Simulation summary

HfNbC$_{2}$ [R-3m] by PBEsol+DMFT -> largest lasting moment of a d shell in the paramagnet 0.048 μB, largest instantaneous moment of a d shell 1.647 μB, mass enhancement of the quasiparticles 1.040
VF$_{2}$Cl$_{2}$ [P2/c], under an applied pressure of 4.5 GPa by PBEsol+DMFT -> largest lasting moment of a d shell in the paramagnet 1.038 μB, largest instantaneous moment of a d shell 1.588 μB